Computed values

r²SCAN+rVV10 with HSE06 band edges predicts that the CuBr (110)/BeTe (110) heterojunction (remark: not checked against measurements) has a valence band lineup (film measured from the substrate) of -0.64 eV and a conduction band lineup (film measured from the substrate) of -0.84 eV. r²SCAN gives ScSb/Ge (100) a specific interfacial energy of 0.23 J/m². r²SCAN+rVV10 predicts that a Nb₃Te (100)/AlInP₂ (100) [zincblende (110)] stack has a shortest distance across the interface of 2.32 angstrom and a dipole potential step across the interface of -0.83 eV. r²SCAN+rVV10 gives a HfB₂ (101̄1)/BeS (110) stack (remark: this method failed a lab check: work of separation) an ideal work of separation of 1.19 J/m². r²SCAN+rVV10 with HSE06 band edges predicts that P-43m Cu3TaSe4(100) on F-43m BeSe(100) has a valence band lineup (film measured from the substrate) of -0.65 eV and a conduction band lineup (film measured from the substrate) of -1.59 eV. r²SCAN+rVV10 gives a TiAl₃ (112)/BaPdS₂ (010) stack (remark: this method failed a lab check: work of separation) an ideal work of separation of 1.01 J/m². HSE06 with spin–orbit coupling gives In0.5625Ga0.4375As0.5Sb0.5/GaSb on GaSb(110) a conduction band lineup (second layer measured from the first layer) of 0.548 eV, a valence band lineup (first layer measured from the second layer) of -0.243 eV, a theoretical band gap of the first layer of 0.288 eV and a theoretical band gap of the second layer of 0.593 eV. r²SCAN+rVV10 predicts that a NdZn (100)/ThCl₄ (001) stack has a shortest distance across the interface of 2.81 angstrom and a dipole potential step across the interface of -0.93 eV. r²SCAN gives amorphous Al₂O₃ covered by largely disordered Zn, with 7 interfacial O atoms per nm² (remark: a learned potential made the glass) a work function of the separated electrode of 4.776 eV. r²SCAN+rVV10 with HSE06 band edges predicts that P6/mmm YCu5(10-10) on I41/a CaWO4(101) (remark: this method failed a lab check: a barrier's change between two metals on one substrate) has a Schottky barrier Φn of 0.42 eV and a Schottky barrier Φp of 5.16 eV. r²SCAN gives the Ru(Ta) alloy at 850 K a GB segregation free energy of -0.294 eV, a segregation energy at the most favourable site of -0.303 eV and a misfit volume ΔV of 4.084 Å³. r²SCAN+rVV10 with HSE06 band edges gives the PbZrO₃ (001)/ZnTe (100) heterojunction a valence band lineup (film measured from the substrate) of -1.41 eV and a conduction band lineup (film measured from the substrate) of 0.09 eV. r²SCAN+rVV10 with HSE06 band edges gives the Os (101̄0)/ML MoTe₂ junction (remark: this method failed a lab check: a barrier's change between two contacts, against spectra) a Schottky barrier Φn of 0.771 eV and a Schottky barrier Φp of 0.605 eV. r²SCAN+rVV10 with HSE06 band edges predicts that P63/mmc Ti2AlC(0001) on I-42d MgSiAs2(110) (remark: this method failed a lab check: a barrier's change between two metals on one substrate) has a Schottky barrier Φn of 0.45 eV and a Schottky barrier Φp of 1.30 eV. r²SCAN with HSE06 band edges gives amorphous Al₂O₃ covered by Ru₃Fe (remark: a learned potential made the glass; doubtful) a Schottky barrier Φp of 3.91 eV. r²SCAN+rVV10 predicts that Pbcn W2C(101) on Pnma MoGe2(001) has an ideal work of separation of 4.40 J/m², a shortest distance across the interface of 2.51 angstrom and a contact potential Vc of 0.02 eV. r²SCAN predicts that O impurity at the As site of the NiAl(001)/GaAs(001) heterointerface (at a coverage of 1.56 × 10¹⁴ atoms cm⁻²) (remark: an idealized interface; this method failed its lab check on Si and Ge) has a dopant energy on the As sublattice deep inside GaAs, relative to the primary interface site of 2.03 eV, a relative energy ΔE (substituting for As in GaAs atomic layer 7, main interface site = 0) of 1.97 eV, an energy of the impurity replacing As in the third atomic layer of GaAs with respect to the main interface site of 0.91 eV and a site energy w.r.t. the main interface site (substituting for As, 1st GaAs atomic layer) of 0.00 eV. r²SCAN+rVV10 with HSE06 band edges gives the BAs (111)B/PdF₄ (110) heterojunction a valence band lineup (film measured from the substrate) of 1.77 eV and a conduction band lineup (film measured from the substrate) of 0.57 eV. r²SCAN+rVV10 gives an Ag (001)/Al₂SiO₅ (001) stack a film–substrate separation of 2.05 angstrom. r²SCAN gives ZrRuSi/Ge (111) a specific interfacial energy of 0.65 J/m². r²SCAN+rVV10 with HSE06 band edges gives the Sb (011̄2)/ML MoTe₂ junction (remark: this method failed a lab check: a barrier's change between two contacts, against spectra) a Schottky barrier Φn of 0.603 eV and a Schottky barrier Φp of 0.773 eV. r²SCAN+rVV10 with HSE06 band edges gives Im-3m Ta(110) on F-43m InSb(110) (remark: this method failed a lab check: a barrier's change between two metals on one substrate) a Schottky barrier Φn of -0.49 eV and a Schottky barrier Φp of 0.58 eV. r²SCAN+rVV10 with HSE06 band edges predicts that the Ti (101̄1)/ML MoSi₂N₄ junction (remark: this method failed a lab check: a barrier's change between two contacts, against spectra) has a Schottky barrier Φn of -0.035 eV and a Schottky barrier Φp of 2.412 eV. a dielectric-dependent hybrid with spin–orbit coupling gives the Sr₀.₅Pb₀.₅Sn₀.₅Ti₀.₅O₃/BaSn₀.₇₅Ge₀.₂₅O₃ heterojunction on a (001) KNbO₃ substrate a valence band lineup (first layer measured from the second layer) of 0.976 eV, a theoretical band gap of the first layer of 3.814 eV and a theoretical band gap of the second layer of 2.924 eV.